First-principles data

We ran rev-vdW-DF2 on the band of the Si-N stretch of NH2 bonded to Hf and Si (one mode per cell) at the reacting site after the step N-H* + HfCl4 → N-HfCl3* + HCl on Si(100)-(2×1), with one NH2 and one H on each dimer, and every NH2 on the same side of the row (1.2 nm² cell) (remark: the product may have lower forms) and found that its ω<sub>harm</sub> is 635 cm^-1. We ran rev-vdW-DF2 on the band of the O-H stretch of hydrogen-bonded OH bonded to Si (the highest in wavenumber of 3 such; one mode per cell) at the reacting site before the step O-H* + SiMe3Cl → O-SiMe3* + HCl on amorphous SiO2 with 4.1 OH per nm² (1.5 nm² cell) (remark: such values missed their lab check in r2SCAN+rVV10; one small patch, and a learned potential made the glass) and found that its ω<sub>harm</sub> is 3518 cm^-1.